Formula & System & Method & Remark & Bader partial charge on the reacting Si atom in the transition-state structure [e] & Bader partial charge on the reacting H atom in the transition-state structure [e] \\
\hline
amorphous SiO2 with 4.1 OH per nm² & reaction Hacac → acac* + H* (by O-H scission, opening one of the surface's Si-O bonds; Hacac = acetylacetone (enol)), 1.45 nm² cell & r2SCAN+rVV10 & one patch of a glass that a learned potential made; the slab has a lower form & 3.34 & 0.64 \\